stannite Cu2HgSiTe4 [I-42m], iridium incorporated on the copper sublattice (IrCu), 1 of 8 replaced | TPSSh (remark: doubtful) | total magnetic moment per cell 0.251 μ_B | maximum spin magnetic moment on a single atom 0.143 μ_B
PdAuCuSn2 [P3m1] | HSE06 | calculated band gap E_g 0.00 eV
trigonal La9Al3N2 [P-3m1], cadmium incorporated on the aluminum sublattice (CdAl) (site 2 of 2), 1 of 6 replaced | rev-vdW-DF2 | DOS within ~0.4 eV of E_F 0.868 states/eV per atom
(001) monoclinic MgPd2Ag6 surface [C2/m], 12.0 Å thick film | SOGGA | calculated band gap E_g 0.00 eV
tetragonal Ca2IrInN [P4/mmm], oxygen incorporated on the nitrogen sublattice (ON), 1 of 6 replaced | LDA (remark: doubtful: it includes the strain energy of another functional's geometry) | substitution energy E_sub -1.45 eV
Sr2Zn3O5, (010) film, about 8 Å thick (on the ordered crystal's own axes), with Cd for the outermost Zn | vdW-DF-cx | electron affinity 2.91 eV
Sr2RhAuC [P4/mmm] | r2SCAN | DOS within ~0.4 eV of E_F 0.343 states/eV per atom | Hill-averaged shear modulus G_H 33.47 GPa | VRH Young's modulus 86.36 GPa | C11 114.0 GPa | C12 25.40 GPa | C13 21.38 GPa
(100) tetragonal SrPdP surface [I41md], 8.4 Å thick film | HSE06 (remark: doubtful: it includes the strain energy of another functional's geometry) | surface energy γ 1.00 J m-2
(001) monoclinic NbO2 surface [P21/c], 10.1 Å thick film | LDA (remark: doubtful: it includes the strain energy of another functional's geometry) | surface energy γ 1.24 J m-2
(100) orthorhombic Ti3Ga surface [Pmmn], 6.9 Å thick film | HISS | work function φ 4.55 eV
triclinic In7PAs6 [P1] | r²SCANh | calculated largest spacing between adjacent energy levels near the Fermi level 0.648 eV | calculated HOMO-LUMO gap 0.648 eV
tetragonal Hf4Ta4TeSe3 [I4mm] | r²SCAN-L (remark: doubtful: it includes the strain energy of another functional's geometry) | mixing energy relative to HfTaSe and HfTaTe in the P4/nmm structure 0.367 meV atom⁻¹
monoclinic Zr4Se3Te5 [Pm], sheet, 2 monolayers | MS0 | DOS within ~0.2 eV of E_F 0.142 states/eV per atom
(10-10) rhombohedral CaAg2Ga surface [R-3m], 3.9 Å thick film | r²SCAN+D3(BJ) | DOS within ~0.2 eV of E_F 0.436 states/eV per atom
cubic YbHg [Pm-3m] | PBEsol (remark: doubtful: the average over energy may be far from the value at the Fermi level itself, and can even change the other way) | DOS within ~0.4 eV of E_F 5.194 states/eV per atom
tetragonal Hf2SiGe [P4/mmm] | PET-OMAD-S (machine-learned potential) | atomic volume 18.9 Å^3/atom